{"formula": "N4 Ta2 Ti1 W1", "sg": "P3m1, No. 156", "xc": "r²SCAN+D3(BJ)-ATM+SOC", "DOS within ~0.4 eV of E_F [states/eV per atom]": 0.237}
{"formula": "Ag5Al3", "sg": "P-4m2", "case": "neutral B interstitial, 32-atom cell", "xc": "r²SCAN", "maximum host-atom displacement Δr_max [angstrom]": 0.199}
{"formula": "Al1 Ni2 V1 (1 1 0)", "sg": "P4/mmm, No. 123", "case": "9.3 Å film", "xc": "r²SCAN", "remark": "doubtful: it includes the strain energy of another functional's geometry", "E_surf [J/m²]": 2.17}
{"formula": "Ba2 Ge3 Mg6", "sg": "P31m, No. 157", "case": "neutral N(i), 33-atom cell, from the pure elements", "xc": "r²SCAN", "ΔE_f [eV]": -1.34}